DFT results

an NbOI2-type monolayer of NbOCl2 at the transition state of uniform polarization reversal, doped by two symmetric gates, carriers at 300 K, atoms held fixed by r2SCAN+rVV10 (remark: not checked against measurements) => electronic free energy relative to its polar form with 10×10¹³ holes per cm² 26.15 meV per 8-atom cell, electronic free energy relative to its polar form with 3×10¹³ holes per cm² 22.37 meV per 8-atom cell, electronic free energy relative to its polar form with 1×10¹³ holes per cm² 21.21 meV per 8-atom cell, electronic free energy relative to its polar form with no carriers 20.62 meV per 8-atom cell, electronic free energy relative to its polar form with 1×10¹³ electrons per cm² 17.37 meV per 8-atom cell, electronic free energy relative to its polar form with 3×10¹³ electrons per cm² 10.97 meV per 8-atom cell